With scalar-relativistic r2SCAN, we obtain for the Y–Pd pair (neutral atoms, isolated) (screened-to-unscreened ratio of the internuclear potential, for the lowest state found) (remark: not checked against measurements) a screening function Φ(R = 0.3 Å) of 0.124, a screening function Φ(R = 0.35 Å) of 0.0985, a screening function Φ(R = 0.4 Å) of 0.0795, a screening function Φ(R = 0.45 Å) of 0.0628, a screening function Φ(R = 0.5 Å) of 0.0505 and a screening function Φ(R = 0.6 Å) of 0.0343. Calculations on a Zn atom (bonded to 4 O; 3.67 Å from the defect) at an O vacancy (charge 0; the missing O was bonded to 1 In and 3 Zn; nearest metals In at 1.5 Å, Zn at 1.7 Å, Zn at 2.4 Å, Zn at 2.4 Å and In at 3.4 Å) in amorphous InZnO_x (In/Zn = 1/1) with r²SCAN (remark: such values missed their lab check; a learned potential made the glass) yield a ⁶⁷Zn quadrupole coupling constant (C_Q) of -15.1 MHz and an EFG asymmetry parameter η of 0.44. Calculations on an O atom (in ClMoO2; bonded to Mo, and to Rh of the surface; one of 2 alike) of the adsorbed product of the step MoO2Cl2 → MoO2Cl* + Cl* on clean Rh(111) surface (areal coverage of 1.01 per square nanometer) with r2SCAN+rVV10 (remark: the product may have lower forms) yield an interatomic distance between bonded O and Mo atoms of 1.76 Å, an interatomic distance of the O-Rh bond (adsorbate to substrate) of 2.10 Å and a Δz above the uppermost heavy atom of the adsorbate-free surface of 2.2 Å. With transition-state theory on RPBE//r2SCAN+rVV10, we obtain for the reaction O-HfCl3* + H2O2 → O-HfCl2(OOH)* + HCl (co-reactant's ligand exchange; following O-H* + HfCl4 → O-HfCl3* + HCl; the grafted Hf is bonded to one O and one OH of the surface) on OH-terminated α-cristobalite SiO2(101), 4.9 single SiOH/nm² (1.63 nm² supercell) (remark: r2SCAN+rVV10 missed its lab check on barriers; the products lie above the transition state) a log10[k(300 °C)/s⁻¹], starting from the adsorbed state of 6.8 and a log10[k(400 °C)/s⁻¹], starting from the adsorbed state of 7.5. With LAK on r2SCAN geometries, we obtain for an O atom (bonded to 1 In, 1 Ga and 2 Zn; 3.45 Å from the defect) at interstitial H (charge +1; as a hydroxyl; nearest metals Ga at 2.3 Å, Ga at 2.7 Å, Zn at 2.7 Å, In at 2.8 Å and Zn at 3.0 Å) in amorphous InGaZnO4 cooled from the melt at 270 K/ps (remark: such values missed their lab check; a learned potential made the glass) a C_Q(¹⁷O) of 1.54 MHz. Calculations on HfCl4 adsorbed on the hydroxylated (0001) surface of α-Al2O3 carrying 5.1 terminal and 5.1 bridging OH per nm² (non-dissociative adsorption, θ = 0.73 nm⁻²) with rev-vdW-DF2//r2SCAN+rVV10 (remark: not checked against measurements; a bond of the surface opens) yield a binding energy to the surface (negative if bound) of -1.73 eV. With PBEsol + SOC + Landauer transport, we obtain for the fcc iridium (111) junction containing 12.1 chlorine atoms per square nanometre at the interface (listed from the bottom up, close-packed rows parallel, the two leads twinned) (remark: the same calculation in r2SCAN missed its lab check on sharp joins of pure metals; an idealized interface; tunneling, so only an order of magnitude) an area-specific resistance of 72.7 fΩ m², a mean electron reflection probability of 99.2 % and a Landauer–Büttiker conductance per unit area of 0.01366 ×10¹⁵ S/m². With LAK on r2SCAN geometries, we obtain for 3C-SiC (F-43m) with Bi on 3.12% of the Si sites (1.5×10²¹ cm⁻³) (periodic array of neutral dopants, at the undoped r2SCAN lattice, no spin-orbit coupling) (remark: not checked against measurements) a ratio of free-electron concentration to dopant concentration of 1. Calculations on the Re–Bi pair (neutral atoms, isolated) (zero of energy at infinitely separated atoms, lowest electronic state obtained) with scalar-relativistic r2SCAN (remark: not checked against measurements) yield a V(r = 0.45 Å) of 8140.4 eV, a V(r = 0.5 Å) of 5647.9 eV, a V(r = 0.6 Å) of 2936.1 eV, a V(r = 0.7 Å) of 1644.8 eV, a V(r = 0.8 Å) of 963.4 eV and a V(r = 0.9 Å) of 585.5 eV. With RPBE//rev-vdW-DF2, we obtain for H2O on CO-precovered Ru(0001) (9.8 CO/nm²) (supercell area of 1.02 nm²) (remark: the same calculation in rev-vdW-DF2 missed its lab check on clean surfaces) a ΔE_ads (negative for stable adsorption) of -0.27 eV and a change in adsorbate binding energy from the clean surface (positive = weakened, negative = strengthened) of -0.10 eV. Calculations on the gas-phase reaction Hf(SiH3)(OMe)3 → Hf(SiH3)(OMe)2 + OMe with a collision-limit estimate on PBE0-D3(BJ) (remark: not checked against measurements) yield an upper bound on log10(k∞/s⁻¹) at 200 °C of -35.6, an upper bound on log10(k∞/s⁻¹) at 300 °C of -25.9 and an upper bound on log10(k∞/s⁻¹) at 400 °C of -19.1. With r2SCAN+rVV10, we obtain for a free-standing (101) film of 6 cation layers cut from rutile (P42/mnm) SnO2 (with 1 HCl taken up on each face per 27 Å² cell) (remark: not checked against measurements; sensitive to the arrangement of H) an absolute vacuum-level difference between the two surfaces of 0.00 eV and an IP − IP_bare (each from the bulk valence band edge and averaged over both faces) of 0.48 eV.